DFT results

We ran r2SCAN+rVV10 on Os2As3Se (C2/m, #12) and found that its compression modulus is 176 GPa. When NiPSe (P213, #198) is calculated with r2SCAN meta-GGA, the compression modulus is 118 GPa.